Calculated properties

CaB2O4 (P63) was studied in LDA, where its net magnetization equals 0.00 Bohr magnetons per atom.

CaGe2S2 (P-3m1) was studied in r²SCAN+rVV10, where its net magnetization equals 0.00 Bohr magnetons per atom.

Within r2SCAN, GdFeCoNi3 (Amm2) is found to have a net magnetization of 0.26 Bohr magnetons per atom.

Within r2SCAN, CaLu4Hf3N8 (R-3m) is found to have a net magnetization of 0.00 Bohr magnetons per atom.

Within r2SCAN, LiMgTi2TaC2O3 (R3m) is found to have a net magnetization of 0.00 Bohr magnetons per atom.

Within r2SCAN, Re6OsPt (P-6m2) is found to have a net magnetization of 0.00 Bohr magnetons per atom.

beta-AgI (P63mc) was studied in optB86b-vdW, where its net magnetization equals 0.00 Bohr magnetons per atom.

Within r2SCAN, ThRuAsO (P4/nmm) is found to have a net magnetization of 0.00 Bohr magnetons per atom.

Within r2SCAN, SrRh2O4 (P2/c) is found to have a net magnetization of 0.00 Bohr magnetons per atom.

SnAs2 (C2/m) was studied in r2SCAN, where its net magnetization equals 0.00 Bohr magnetons per atom.

PbZnF6 (R-3) was studied in r2SCAN, where its net magnetization equals 0.00 Bohr magnetons per atom.

Within r2SCAN, K2Tl2Al3Si3O12Cl (P23) is found to have a net magnetization of 0.00 Bohr magnetons per atom.